Computed values

1. Fe7Ni3 [C2/m], interstitial Ni: r²SCAN (remark: with the framework broken) Eb of one added Ni atom -2.58 eV
2. inverse perovskite InSc3N, Ni_i: r²SCAN Eb of one added Ni atom -2.04 eV, excess volume of the cell with one added Ni atom over the pristine cell 13.8 Å^3, net spin moment change of the simulation cell after inserting one nickel atom 0.00 μB
3. MgCdZn2Se4 [I-42m], interstitial Ni: r2SCAN+rVV10 Eb of one added Ni atom -1.93 eV, excess volume of the cell with one added Ni atom over the pristine cell 7.8 Å^3, net spin moment change of the simulation cell after inserting one nickel atom 0.00 μB
4. Nb3N [Pnma], interstitial Ni: r²SCAN Eb of one added Ni atom -0.47 eV, excess volume of the cell with one added Ni atom over the pristine cell 12.0 Å^3, net spin moment change of the simulation cell after inserting one nickel atom 0.00 μB
5. Ti4GeSi3 [P21/m], interstitial Ni: r²SCAN Eb of one added Ni atom -1.11 eV, excess volume of the cell with one added Ni atom over the pristine cell 13.2 Å^3, net spin moment change of the simulation cell after inserting one nickel atom 0.00 μB
6. wurtzite MgTe [P63mc], interstitial Ni: r2SCAN+rVV10 Eb of one added Ni atom -1.91 eV, excess volume of the cell with one added Ni atom over the pristine cell -1.0 Å^3, net spin moment change of the simulation cell after inserting one nickel atom 0.00 μB
7. Sc4As3Te [Cmmm, No. 65], Ni_i: r²SCAN Eb of one added Ni atom -0.26 eV, excess volume of the cell with one added Ni atom over the pristine cell 10.0 Å^3, net spin moment change of the simulation cell after inserting one nickel atom 0.00 μB
8. HfZr5N5 [C2/m], interstitial Ni: GGA-PBEsol Eb of one added Ni atom -1.32 eV, excess volume of the cell with one added Ni atom over the pristine cell 9.4 Å^3, net spin moment change of the simulation cell after inserting one nickel atom 0.00 μB
9. Al2Hf5C3 [R-3m, No. 166], Ni_i: r²SCAN Eb of one added Ni atom 0.90 eV, excess volume of the cell with one added Ni atom over the pristine cell 3.3 Å^3, net spin moment change of the simulation cell after inserting one nickel atom 0.00 μB
10. Al2Nb3C [P4_132, No. 213], Ni_i: r²SCAN Eb of one added Ni atom -2.43 eV, excess volume of the cell with one added Ni atom over the pristine cell 13.2 Å^3, net spin moment change of the simulation cell after inserting one nickel atom 0.00 μB
11. ScWN3 [R3c], interstitial Ni: r²SCAN Eb of one added Ni atom -1.57 eV, excess volume of the cell with one added Ni atom over the pristine cell 12.0 Å^3, net spin moment change of the simulation cell after inserting one nickel atom 0.00 μB
12. ZnSc2N [Cmcm, No. 63], Ni_i: r²SCAN Eb of one added Ni atom -0.27 eV, excess volume of the cell with one added Ni atom over the pristine cell 8.5 Å^3, net spin moment change of the simulation cell after inserting one nickel atom 0.00 μB
13. HfZnN2 [P3m1, No. 156], Ni_i: r²SCAN Eb of one added Ni atom -1.62 eV, excess volume of the cell with one added Ni atom over the pristine cell 5.2 Å^3, net spin moment change of the simulation cell after inserting one nickel atom 0.00 μB
14. alpha-pentatantalum trisilicide [I4/mcm, No. 140], Ni_i: r²SCAN Eb of one added Ni atom -3.21 eV, excess volume of the cell with one added Ni atom over the pristine cell 15.3 Å^3, net spin moment change of the simulation cell after inserting one nickel atom 0.00 μB
15. CoLa8BaSi6O26 [P3, No. 143], Ni_i: r2SCAN+U (remark: with the framework broken) Eb of one added Ni atom -2.60 eV
16. Sc4C3 [I-43d, No. 220], Ni_i: r²SCAN (remark: with the framework broken) Eb of one added Ni atom -2.52 eV
17. Ti2Ge3Si [C222_1, No. 20], Ni_i: r²SCAN Eb of one added Ni atom -0.57 eV, excess volume of the cell with one added Ni atom over the pristine cell 17.3 Å^3, net spin moment change of the simulation cell after inserting one nickel atom 0.00 μB
18. wadsleyite (dimagnesium silicate) [Imma, No. 74], Ni_i: r²SCAN Eb of one added Ni atom -5.77 eV, excess volume of the cell with one added Ni atom over the pristine cell 14.4 Å^3, net spin moment change of the simulation cell after inserting one nickel atom 0.00 μB
19. 211 MAX phase AlZr2C, Ni_i: r²SCAN Eb of one added Ni atom 1.02 eV, excess volume of the cell with one added Ni atom over the pristine cell 1.9 Å^3, net spin moment change of the simulation cell after inserting one nickel atom 0.00 μB
20. Fe2RbP2 [I4/mmm, No. 139], Ni_i: r²SCAN Eb of one added Ni atom -1.29 eV, excess volume of the cell with one added Ni atom over the pristine cell 9.2 Å^3, net spin moment change of the simulation cell after inserting one nickel atom 0.00 μB